DFT results

Formula, Space group, System, Method, Result
hexagonal GaN, -, "Fe-vacancy pair (Fe_Ga–Vac_Ga), charge -2, spin 3, about C1 symmetry", HSE06 hybrid DFT, total iron spin population 4.07 electrons; total gallium spin population 0.10 electrons; total nitrogen spin population 1.83 electrons
beta-Si3N4, P6_3/m, "Fe interstitial, charge +1, spin 3/2, about S6 symmetry", DD-PBE0 on HSE06 geometries, total iron spin population 2.93 electrons; total nitrogen spin population 0.10 electrons; total silicon spin population -0.03 electrons
rutile TiO2, P4_2/mnm, "substitutional Fe impurity at the Ti site, charge 0, spin 2, about D2h symmetry", PBEsol on HSE06 geometries, total iron spin population 3.10 electrons; total oxygen spin population 0.71 electrons; total titanium spin population 0.19 electrons
cubic In2O3, -, "substitutional Fe impurity at the In site, charge +1, spin 2, on the In site with 6 O at a mean 2.19 Å, about C2 symmetry", DD-PBE0 on HSE06 geometries, total iron spin population 3.73 electrons; total indium spin population 0.04 electrons; total oxygen spin population 0.23 electrons
monoclinic HfO2, -, "substitutional Fe impurity at the Hf site, charge -2, spin 2, about C1 symmetry", PBEsol on HSE06 geometries, total iron spin population 3.61 electrons; total hafnium spin population 0.03 electrons; total oxygen spin population 0.36 electrons
wurtzite ZnO, P6_3mc, "substitutional Fe impurity at the Zn site, charge +1, spin 5/2, about C3v symmetry", HSE06 hybrid DFT, total iron spin population 4.21 electrons; total oxygen spin population 0.73 electrons; total zinc spin population 0.06 electrons
zinc-blende Si0.5Ge0.5, F-43m, "Fe interstitial, an ordered alloy, charge 0, spin 1, about Td symmetry", r²SCAN on HSE06 geometries, total iron spin population 2.17 electrons; total germanium spin population -0.21 electrons; total silicon spin population 0.05 electrons
diamond cubic Si, Fd-3m, "Ga on Si's site next to interstitial Fe, charge +1, spin 2, about Cs symmetry", DD-PBE0 on HSE06 geometries, total iron spin population 2.79 electrons; total gallium spin population 0.09 electrons; total silicon spin population 1.12 electrons